HO–Si–CH2–Si–NH2 dimers at +1% strain
functional: VASP (PBE, half hole)
ΔEB(N 1s): 0.53 eV
Si 2p XPS shift of the right-hand atom: 1.03 eV